hybrid DFT (HSE06) run on CdIn₆Br₈ (R3̄, rhombohedral) finished: calculated minimum direct band gap = 2.90 eV, calculated E_gap with SO coupling = 2.78 eV